Al3PdY3Si2 (space group P-62m), (10-10) surface, 17.8 Å thick film; HSE06; electronic DOS in a window of about ±0.2 eV centered on the Fermi energy: 0.283 states/eV per atom
Pt4PdZn5 (space group P4/mmm), (110) surface, 8.0 Å film; PBEsol (remark: doubtful); electronic DOS in a window of about ±0.2 eV centered on the Fermi energy: 0.420 states/eV per atom
tetragonal zirconium trialuminide, (100) surface, 8.0 Å thick film; LDA (remark: doubtful); electronic DOS in a window of about ±0.2 eV centered on the Fermi energy: 0.511 states/eV per atom
SnCdPbTe3 (space group Imm2), (010) surface, 12.6 Å thick film; PBEsol; electronic DOS in a window of about ±0.2 eV centered on the Fermi energy: 0.076 states/eV per atom
Co, (0001) film, about 10 Å thick, with Ir for the outermost Co; HSE06; electronic DOS in a window of about ±0.2 eV centered on the Fermi energy: 0.384 states/eV per atom; spin polarization around the Fermi energy: -15.16 %; highest spin moment of any atom: 2.051 Bohr magnetons
RhRu (space group P-3m1); PBEsol; electronic DOS in a window of about ±0.2 eV centered on the Fermi energy: 1.001 states/eV per atom; average electron speed at the Fermi level: 4.583 10⁵ m/s
Co2PtTe6 (space group P-31m); r²SCAN; electronic DOS in a window of about ±0.2 eV centered on the Fermi energy: 0.456 states/eV per atom
Au2Ni (space group C2/m), (001) surface, 20.1 Å thick film; HISS; electronic DOS in a window of about ±0.2 eV centered on the Fermi energy: 0.240 states/eV per atom; spin polarization around the Fermi energy: 0.02 %; highest spin moment of any atom: 0.989 Bohr magnetons
AuBaGe (space group P-6m2), (11-20) surface, 11.1 Å thick film; PBEsol; electronic DOS in a window of about ±0.2 eV centered on the Fermi energy: 0.793 states/eV per atom
SrBa3 (space group Cmcm), (001) surface, 13.7 Å thick film; PBEsol; electronic DOS in a window of about ±0.2 eV centered on the Fermi energy: 1.329 states/eV per atom
Nb2Se3 (space group P3m1); r2SCAN+D3(BJ); electronic DOS in a window of about ±0.2 eV centered on the Fermi energy: 0.452 states/eV per atom
Ti2Sn, (10-10) film, about 8 Å thick; PBEsol; electronic DOS in a window of about ±0.2 eV centered on the Fermi energy: 1.228 states/eV per atom
AuNbHf (space group P4/nmm), (100) surface, 8.5 Å thick film; MS0 (remark: doubtful: the average over energy may be far from the value at the Fermi level itself, and can even change the other way); electronic DOS in a window of about ±0.2 eV centered on the Fermi energy: 0.800 states/eV per atom
PtRhScMg (space group F-43m), (110) surface, 8.9 Å thick film; MS-B86bl (remark: doubtful); electronic DOS in a window of about ±0.2 eV centered on the Fermi energy: 0.372 states/eV per atom
In2AgNi2 (space group P3m1), (11-20) surface, 8.6 Å thick film; PBEsol (remark: doubtful); electronic DOS in a window of about ±0.2 eV centered on the Fermi energy: 0.631 states/eV per atom
La2Cu2GeSn (space group P-6m2), (11-20) surface, 8.8 Å thick film; r²SCAN (remark: doubtful); electronic DOS in a window of about ±0.2 eV centered on the Fermi energy: 0.370 states/eV per atom
Pd5Se (space group C2/m); r²SCAN; electronic DOS in a window of about ±0.2 eV centered on the Fermi energy: 0.734 states/eV per atom
CuNiTe (space group F-43m); HSE06; electronic DOS in a window of about ±0.2 eV centered on the Fermi energy: 0.383 states/eV per atom; average electron speed at the Fermi level: 8.146 10⁵ m/s
AuNi2Hf2 (space group P4/mbm), (100) surface, 10.4 Å thick film; r²SCAN; electronic DOS in a window of about ±0.2 eV centered on the Fermi energy: 0.583 states/eV per atom
SnY5Se4 (space group I4/m), (100) surface, 9.2 Å thick film; PBEsol (remark: doubtful); electronic DOS in a window of about ±0.2 eV centered on the Fermi energy: 0.372 states/eV per atom
NiPt4Fe5 (space group Pmmm), (110) surface, 8.6 Å thick film; optPBE-vdW; electronic DOS in a window of about ±0.2 eV centered on the Fermi energy: 0.929 states/eV per atom; spin polarization around the Fermi energy: -57.46 %; highest spin moment of any atom: 2.980 Bohr magnetons
Sn2VSe6 (space group R-3), ultrathin sheet, thickness of 2 layers; LDA (remark: doubtful: the cells may differ in a second way, such as a distortion that only some of them made, so their differences needn't come from the stated change); electronic DOS in a window of about ±0.2 eV centered on the Fermi energy: 0.275 states/eV per atom
ZnCuPdCa (space group R3m), (11-20) surface, 4.3 Å thick film; PBEsol; electronic DOS in a window of about ±0.2 eV centered on the Fermi energy: 0.404 states/eV per atom
HfTiC2, (100) film, about 10 Å thick ({110} on the underlying cubic axes); PBEsol; electronic DOS in a window of about ±0.2 eV centered on the Fermi energy: 0.372 states/eV per atom